Calculated properties

Ba0.5Sr0.5Zr0.5Sn0.5O3/LaScO3 heterostructure on a (001) Ba0.5Sr0.5Zr0.5Sn0.5O3 substrate by a dielectric-dependent hybrid with spin–orbit coupling (remark: this method failed a lab check: barrier for electrons) → conduction band offset Ec(LaScO3) − Ec(Ba0.5Sr0.5Zr0.5Sn0.5O3) 0.0675 eV
In0.1875Ga0.8125P/AlAs0.375P0.625 heterostructure on a (001) AlAs0.3125P0.6875 substrate by HSE06 with spin–orbit coupling → conduction band offset Ec(AlAs0.375P0.625) − Ec(In0.1875Ga0.8125P) -0.481 eV, valence band offset Ev(In0.1875Ga0.8125P) − Ev(AlAs0.375P0.625) 0.359 eV, calculated band gap of In0.1875Ga0.8125P 2.18 eV, calculated band gap of AlAs0.375P0.625 2.06 eV
In0.75Ga0.25As/In0.5Ga0.5As0.8125P0.1875 on InP(001) by HSE06 with spin–orbit coupling → conduction band offset Ec(In0.5Ga0.5As0.8125P0.1875) − Ec(In0.75Ga0.25As) 0.236 eV, valence band offset Ev(In0.75Ga0.25As) − Ev(In0.5Ga0.5As0.8125P0.1875) 0.104 eV, calculated band gap of In0.75Ga0.25As 0.448 eV, calculated band gap of In0.5Ga0.5As0.8125P0.1875 0.789 eV
In0.8125Ga0.1875As/In0.5625Ga0.4375As heterostructure on a (001) InP substrate by HSE06 with spin–orbit coupling → conduction band offset Ec(In0.5625Ga0.4375As) − Ec(In0.8125Ga0.1875As) 0.104 eV, valence band offset Ev(In0.8125Ga0.1875As) − Ev(In0.5625Ga0.4375As) 0.0754 eV, calculated band gap of In0.8125Ga0.1875As 0.421 eV, calculated band gap of In0.5625Ga0.4375As 0.601 eV